Compound	Symmetry	System	Functional	Remark	Isotropic hyperfine parameter a for ²⁷Al [MHz]	²⁷Al anisotropic hyperfine constant b (A∥ = a + 2b) [MHz]
α-Al₂O₃	R-3c, rhombohedral	aluminum-site carbon complexed with aluminum-site carbon, charge +3, spin 1/2, about C1 symmetry, nucleus: Al with 6 O at 1.81 to 2.19 Å, 1.9 Å from the atom with the most spin	r²SCAN on HSE06 geometries	the isotropic part lacks core polarization	-17.4	0.91